Computed values

a-SiO2 with 4.1 surface OH sites per nm², band of the Si-O stretch of OH bonded to Si (mixed with the motion of the slab's own bonds; bend of OH bonded to Si; 5 modes per cell) at the reacting site before the step O-H* + HfCl4 → O-HfCl3* + HCl, supercell cross-section 1.5 nm² by r²SCAN+rVV10 (remark: such values missed their lab check in r2SCAN+rVV10; one small patch, and a learned potential made the glass) -> harmonic wave number of the lowest-energy mode in the band 941 1/cm, highest harmonic frequency in the band 986 1/cm, ω_harm for an E-field along the surface normal 973 1/cm, harmonic wavenumber for an electric field parallel to the surface 957 1/cm
wurtzite AlN (space group P63mc), C on N's site next to S on N's site, charge 0, Cs symmetry by DFT (r2SCAN) -> mean C–Al distance (defect C to 4 Al neighbours) 1.893 Å, net integrated spin magnetization 0 μ_B
amorphous indium gallium zinc oxide with an atomic ratio of In:Ga:Zn = 1:3:6, O atom (neighbours Zn at 1.88 Å (which has 3 O), Ga at 1.94 Å (4 O), Zn at 2.04 Å (4 O), Zn at 2.22 Å (4 O); 2.75 Å from the defect) at an O vacancy (charge +2; the missing O was bonded to 4 Zn; nearest metals Zn at 2.1 Å, Zn at 2.6 Å, Zn at 2.8 Å, Zn at 2.9 Å and Ga at 3.5 Å), broadening = 1 eV, energy calibrated to expt. ZnO peak by r²SCAN with half a core hole (remark: such values missed their lab check; a learned potential made the glass) -> O K-edge absorption onset at a cross section of 0.25 Mb 532.03 eV, centre of gravity of the oxygen K-edge X-ray absorption spectrum over 528–548 eV 538.71 eV, X-ray absorption peak energy Ep (O K edge, 1st of 3 peaks) 534.7 eV, energy of the 2nd of 3 peaks in the O K-edge XANES 538.0 eV, O K-edge XANES peak position (peak 3 of 3) 543.8 eV
bare (0001) face of Co, recoil ejection of Co from the surface, primary knock-on atom: outermost Co with 9 Co–Co bonds to the surface, 6.708 eV along the outward normal, 0.63 nm² simulation cell, 0 K, one trajectory by r²SCAN molecular dynamics -> force on cobalt directed back towards the surface at 108.7 fs 0.90 eV/Å, force on cobalt directed back towards the surface at 140.84 fs 0.47 eV/Å, force on cobalt directed back towards the surface at 175.39 fs 0.26 eV/Å
solute Mg atom at the [1-10] symmetric tilt CSL boundary Σ19(331) in FCC Al, solute at the Al site with the most free volume, 1 atom per 0.87 nm² by DFT (r2SCAN) (remark: this method missed its lab check) -> E_seg vs. substitutional solute in bulk Al (E_seg < 0: segregation favored) -0.26 eV
silicon carbide (space group #186), carbon recoil atom, 4H polytype, PKA on one of the inequivalent sites with 4 Si nearest neighbors, 192-atom supercell at 0 K, recoil away from a bonded neighbor about 3° off that bond axis, 68° from the closest bond direction, 112° from the c axis, impact parameter 1.6 Å with the Si atom 3.2 Å ahead, single trajectory at a PKA energy of 22.6 eV by PBEsol on r²SCAN geometries (remark: not checked against measurements) -> excess energy of the relaxed damaged cell over the undamaged cell 10.84 eV
hcp Ru(0001) / 1 atomic plane of rock-salt TiN(001) / hcp Ru(0001) junction, written from the bottom layer up, lattice-matched with 16:11:16 surface cells, strains up to 2.1%, close-packed rows misoriented by 4° at the lower interface and 4° at the upper by DFT (PBEsol) (remark: the same calculation in r2SCAN missed its lab check; an idealized interface; a layer is distorted or partly rebuilt; a lower structure may exist) -> work of adhesion of the interface between the lower Ru and the TiN layer 2.75 J/m^2
baddeleyite-type hafnium oxide, nitrogen–scandium complex (N_O–Sc_Hf), charge -1, spin 1/2, on the O site with 4 Hf at a mean 2.20 Å, about C1 symmetry, nucleus: Hf with 6 O at 2.08 to 2.24 Å and 1 N at 2.19 Å, 2.19 Å from the atom with the most spin by PBEsol on HSE06 geometries (remark: this charge is never the stable one) -> spin density integrated over the atom's Voronoi cell -0.006 electrons
gas-phase dissociative electron attachment e⁻ + Zr(NMe2)3(OSiH3) → Zr(NMe2)3⁻ + SiH3O by B2GP-PLYP-D3(BJ)//ωB97X-D3(BJ) (remark: not checked against measurements) -> reaction threshold energy from thermochemistry at 0 K 5.80 eV
amorphous InGaZnO4 quenched at 3 K/ps, Ga atom (neighbours O at 1.78, 1.83, 1.85 and 1.95 Å; nearest metal Ga at 3.00 Å; 3.45 Å from the defect) at interstitial H (charge +1; as a hydroxyl; nearest metals In at 2.6 Å, In at 2.6 Å, In at 2.6 Å, Zn at 2.7 Å and Zn at 3.0 Å) by r²SCAN ΔSCF (remark: not checked against measurements; a learned potential made the glass; without the cell's charged background, about 0.2 eV higher per unit of positive charge) -> EB(Ga 2p) − ⟨EB(Ga 2p, defect-free film)⟩ 0.17 eV
HCl-induced splitting of Al(OH)2(H2O)-NHAl(OH)2(H2O) (AlN model cluster) at its Al–N bond under aqueous conditions, 3 additional explicit water molecules, 1 M pre-associated etchant, alternative to the lowest pathway found, incoming group binds to the metal first by LC-ωPBE-D3(BJ)/SMD//B3LYP-D4 (remark: this method missed its lab check; the metal has fewer neighbors than in many solids, so may react far more easily than its film; the metal may hold too few waters; ωB97M-V's barriers on metals are below measured ones; forms with a further bridge, which can be much lower, were left out) -> largest free energy barrier at 25 °C measured from the reactants or any preceding minimum 64.3 kJ/mol
F_O-doped rutile-type GeO2 (P42/mnm) at 3.12% O-site occupancy (2.2×10^21 cm^-3), neutral dopants arranged periodically, fixed undoped r2SCAN cell, without spin-orbit interaction by TASK on r²SCAN geometries (remark: not checked against measurements) -> change in VBM energy due to doping, with the host atom cores as reference -0.096 eV, retained spectral weight at the valence band maximum (VBM) 97 %, F contribution to the valence band maximum 0.4 %, ΔEC on doping (host-core aligned) -0.196 eV, unfolded spectral weight of the conduction band minimum 98 %, fraction of the conduction band edge state on fluorine 0.8 %
TS2 of the aqueous In(OH)F(H2O)-OIn(OH)2(H2O) + HF + H3O⁺ reaction (In–O cleavage, cluster model of In2O3), 3 further explicit waters, etchant at 1 mol/L, its parts already together, a path on which the metal first binds the new group; at this point: In-O forms and In-O breaks by ωB97M-V/SMD//B3LYP-D4 (remark: a structure keeps a stray imaginary mode) -> Wiberg index of the scissile In–O bond to the leaving group 0.10, partial charge on the central In from IAO population analysis 1.62 e, partial charge on the leaving oxygen from intrinsic atomic orbital analysis -0.89 e, bond order (Wiberg) of the nascent In–O bond 0.26
Hf0.25Zr0.75O2 (polar orthorhombic Pca2₁) doped with Y on 12.5% of the cation sublattice and charge-balanced by vacancies on 3.12% of O sites, stress-free, one SQS (Zr21Hf7Y4O62), homogeneous switching, polar layers become spacers and spacers become polar by DFT (PBEsol) (remark: not checked against measurements; a more distorted form of the stress-free polar phase is lower) -> activation barrier for ferroelectric switching 29.5 meV per formula unit, energy offset of the reversed-polarization state from the starting state, without dopant migration 24.3 meV per formula unit, Ps along c (ΔP/2) 41.4 μC cm⁻²
restructured a-Ta2O5 with OH groups after adsorption of 4.7 HCl molecules per nm², reaction HCl(g) → HCl(surface, split or whole), 1.27 nm^2 surface supercell by HSE06//r²SCAN+rVV10 (remark: not checked against measurements; a rebuilt layer, which a real surface needn't reach; one patch of a glass that a learned potential made; the starting surface has a lower form) -> mean ΔE_rxn from zero up to this coverage -0.74 eV, mean ΔE_rxn from 3.1 nm⁻² up to this coverage -0.25 eV
unmodified tantalum (110), ordered monolayer of the thiol C11H24OS (R-SH → RS* + ½ H2, R = 11-hydroxyundecyl) by r²SCAN+rVV10 on rev-vdW-DF2 geometries (remark: not checked against measurements; a small difference, which magnifies errors) -> ΔE_rxn per additional molecule for a coverage change from 3.72 to 4.35 nm⁻² (exothermic if negative) -3.0 eV, ΔE_rxn per additional molecule for a coverage change from 4.35 to 5.21 nm⁻² (exothermic if negative) -3.8 eV